Calculated properties

We ran LDA on the neutral Bi<sub>Mo</sub> defect in MoBiF<sub>6</sub> (R-3, No. 148) (periodic cell with 32 atoms) and found that its net spin moment of the cell is 9 μB and its largest spin moment on one atom is 2.858 μB.
When the (001) surface plane of Au<sub>6</sub>CuAl<sub>2</sub> (Fmmm, No. 69) (18.6 Å thin film) is calculated with r²SCAN, the work function is 4.74 eV.
When the I<sub>Se</sub> defect (site 8 of 8) in In<sub>5</sub>Ga<sub>3</sub>Se<sub>8</sub> (Pm, No. 6) (1-in-16 replacement) is calculated with r2SCAN+rVV10, the calculated widest gap near the Fermi level is 0.773 eV and the calculated gap between filled and empty levels is 0.000 eV.
When the neutral Va<sub>Se</sub> defect (next to 1 Ag, 1 Mn and 2 Sn) in AgMnSnSe<sub>4</sub> (Imma, No. 74) (periodic cell with 28 atoms) is calculated with HISS, the net spin moment of the cell is 14.76 μB and the largest spin moment on one atom is 4.291 μB.
When Ge substituting for Pd in VPd3 (Pm-3m) (1 in 24) is calculated with HISS, the spin polarisation near the Fermi level is 18.20 % and the largest spin moment on one atom is 2.077 μB.
When the (111) surface plane of Pd<sub>2</sub>P (Fm-3m, No. 225) (9.8 Å thin film) is calculated with BEEF-vdW, the density of states within about 0.2 eV of the Fermi level is 0.591 states/eV per atom.
We ran r²SCAN on the (100) surface plane of Sc<sub>2</sub>Pd<sub>2</sub>Sn (P4/mbm, No. 127) (15.0 Å thin film) and found that its mean distance to the nearest neighbour is 2.756 Å, its distance between the film's outermost nuclei is 13.30 Å and its shortest distance between two atoms is 2.650 Å.
When the neutral Va<sub>Sn</sub> defect in BaCaSn<sub>2</sub>O<sub>6</sub> (Pmn2<sub>1</sub>, No. 31) (periodic cell with 40 atoms) is calculated with r²SCAN, the calculated widest gap near the Fermi level is 1.780 eV and the calculated gap between filled and empty levels is 0.123 eV.
When the (11-20) surface plane of Y<sub>2</sub>ScN<sub>3</sub> (P-3m1, No. 164) (8.4 Å thin film) is calculated with HSE06, the calculated band gap is 1.04 eV.
We ran PET-OMat-S (machine-learned potential) on the (11-20) surface plane of Co<sub>4</sub>Cu<sub>3</sub> (R-3m, No. 166) (4.9 Å thin film) and found that its surface energy is 2.12 J/m².
We ran PBEsol on the (001) surface plane of Ba<sub>3</sub>Pd<sub>3</sub>Cu (C2/m, No. 12) (14.9 Å thin film) and found that its surface energy is 0.64 J/m².
When the neutral Va<sub>F</sub> defect in AsOF (Pna2<sub>1</sub>, No. 33) (periodic cell with 24 atoms) is calculated with LDA, the net spin moment of the cell is 1 μB and the largest spin moment on one atom is 0.370 μB.
We ran r²SCAN on the (100) surface plane of Sc<sub>6</sub>Zr<sub>2</sub>O (C2/m, No. 12) (5.8 Å thin film) and found that its density of states within about 0.2 eV of the Fermi level is 0.998 states/eV per atom.
We ran AM05+U on N substituting for O in Li6CoO4 (P42/nmc) (1 in 16) and found that its calculated widest gap near the Fermi level is 1.415 eV and its calculated gap between filled and empty levels is 1.415 eV.
When Ti<sub>3</sub>Cu<sub>2</sub>In<sub>3</sub> (P-62m, No. 189) is calculated with r2SCAN+rVV10, the density of states within about 0.4 eV of the Fermi level is 0.621 states/eV per atom, the spin polarisation near the Fermi level is -28.00 % and the largest spin moment on one atom is 0.277 μB.
We ran HSEsol on the (100) surface of Al2BP2As (I-4m2) (5.5 Å film) (remark: doubtful: it includes the strain energy of another functional's geometry) and found that its surface energy is 1.08 J/m².
We ran vdW-DF-cx on the (001) surface plane of CrBr<sub>2</sub> (P4<sub>2</sub>/mnm, No. 136) (3.7 Å thin film) and found that its net moment is 1.33 μB per atom.
We ran r²SCAN on the neutral Va<sub>As</sub> defect (site 4 of 7) in InGa<sub>5</sub>AlAs<sub>7</sub> (R3m, No. 160) (periodic cell with 42 atoms) (remark: doubtful: the cells may differ in a second way, such as a distortion that only some of them made, so their differences needn't come from the stated change) and found that its mean outward shift of the defect site's first shell of neighbours is -0.185 Å and its largest shift of a host atom is 0.639 Å.
We ran r²SCAN on Ba<sub>2</sub>Sc<sub>2</sub>CuAgSe<sub>6</sub> (Pm, No. 6) and found that its mean electron mass is 0.53 electron masses.
We ran AM05 on MgZn<sub>3</sub>STe<sub>3</sub> (Amm2, No. 38) (remark: doubtful: it includes the strain energy of another functional's geometry) and found that its energy of formation is -0.49 eV per atom.
When the Li<sub>Na</sub> defect in cubic NaO<sub>3</sub>Cl (1-in-8 replacement) is calculated with HISS, the calculated widest gap near the Fermi level is 8.398 eV and the calculated gap between filled and empty levels is 8.398 eV.
We ran r²SCAN on Pd<sub>3</sub>AgCu<sub>2</sub>Au<sub>2</sub>In<sub>4</sub> (P3m1, No. 156) and found that its density of states within about 0.4 eV of the Fermi level is 0.307 states/eV per atom.
When Sc<sub>6</sub>Bi<sub>3</sub>Te<sub>2</sub>S (C2/m, No. 12) is calculated with r²SCAN, the density is 6.586 g/cm³, the mean distance to the nearest neighbour is 2.790 Å, the lattice constant a is 7.173 Å, the lattice constant b is 12.37 Å, the lattice constant c is 7.139 Å and the β of the conventional cell is 109.5 °.
We ran HSE06 on the Ga<sub>Sb</sub> defect (next to 4 Ca and 8 Sb) in CaSb<sub>2</sub> (Fddd, No. 70) (1-in-16 replacement) (remark: doubtful) and found that its density of states within about 0.4 eV of the Fermi level is 0.255 states/eV per atom.